crystal; symmetry; system; theory; remark; result
ordered In0.5Al0.5B2N3; P3m1; -; r²SCAN; -; electronic DOS in a window of about ±0.4 eV centered on the Fermi energy 0.067 states/eV per atom
GeSi2S; Cm; under 1.5 GPa pressure; LDA; -; electronic DOS in a window of about ±0.4 eV centered on the Fermi energy 0.203 states/eV per atom
MgCo6Ge6; P6/mmm; biaxial ε_∥ = -3%, (0001) plane; PBEsol; -; "electronic DOS in a window of about ±0.4 eV centered on the Fermi energy 0.584 states/eV per atom; average in-plane stress (tensile positive) -12.48 GPa"
Ru5Co; P-3m1; biaxial ε_∥ = -3%, (0001) plane; PBE; -; "electronic DOS in a window of about ±0.4 eV centered on the Fermi energy 0.963 states/eV per atom; spin polarization near the Fermi level -2.61 %; largest atomic spin magnetic moment 1.161 μ_B; elastic strain energy 53.43 meV atom⁻¹; average in-plane stress (tensile positive) -22.34 GPa"
TaW2MoSe8; Pmm2; biaxial ε_∥ = +1%, (010) plane; PBE+D3(BJ); doubtful; electronic DOS in a window of about ±0.4 eV centered on the Fermi energy 0.253 states/eV per atom
Nb3TiO8; P2/m; -0.75% uniaxial strain along [001]; LDA; -; electronic DOS in a window of about ±0.4 eV centered on the Fermi energy 0.466 states/eV per atom
TaMo5N6; Cm; -; PBE; -; electronic DOS in a window of about ±0.4 eV centered on the Fermi energy 0.515 states/eV per atom
Si5C7; Cm; biaxial ε_∥ = +0.5%, (010) plane; r²SCAN; -; "electronic DOS in a window of about ±0.4 eV centered on the Fermi energy 0.087 states/eV per atom; elastic strain energy 0.694 meV atom⁻¹; average in-plane stress (tensile positive) 2.060 GPa"